We ran HSE on Ca3Si2As4(10-1) (P2_1/c, no. 14) (Si termination above SiAs, from the bulk band edges) and found that its ionisation energy is 4.5 eV.

We ran r2SCAN+rVV10 on CdInICl2 (P2_1/m, no. 11) and found that its E_form is -1.0 eV atom⁻¹.